Calculated properties

Task: estimate the DFT (r2SCAN) result for a (112̄0)-oriented surface of trigonal ordered LaPtSb₀.₅P₀.₅ (space group P3m1) (8.8 Å thin film).
Answer: surface formation energy 1.02 J m⁻²

Q: What does PET-OMAD-S (machine-learned potential) give for a (100)-oriented surface of tetragonal Ag₂CuInS₄ (space group I4̄) (11.2 Å thin film)?
A: The surface formation energy is 0.36 J m⁻².

Q: What does N12 give for a (101̄0)-oriented surface of rhombohedral Al₄PtSi (space group R3̄m) (3.7 Å thin film) (remark: doubtful: it includes the strain energy of another functional's geometry)?
A: The surface formation energy is 1.50 J m⁻².

Q: What does hybrid DFT (HSE06) give for a (010)-oriented surface of orthorhombic Mo₄NbW (space group Cmm2) (4.5 Å thin film) (remark: doubtful: it includes the strain energy of another functional's geometry)?
A: The surface formation energy is 3.07 J m⁻².

Task: estimate the r²SCAN+SOC result for a (110)-oriented surface of tetragonal ordered Ta₀.₅Nb₀.₅W (space group P4/mmm) (4.5 Å thin film).
Answer: surface formation energy 3.03 J m⁻²

Task: estimate the WC result for the (11-20) surface of PtAg3 (space group R-3m) (5.6 Å film) (remark: doubtful: it includes the strain energy of another functional's geometry).
Answer: surface formation energy 1.66 J m⁻²

Task: estimate the DFT (LDA) result for the (101) surface of MoRh3Zn2 (space group P4/mmm) (10.9 Å film) (remark: doubtful: it includes the strain energy of another functional's geometry).
Answer: surface formation energy 2.58 J m⁻²

Task: estimate the PET-OMat-S (machine-learned potential) result for the (010) surface of TiSi (space group Cmmm) (10.3 Å film).
Answer: surface formation energy 1.03 J m⁻²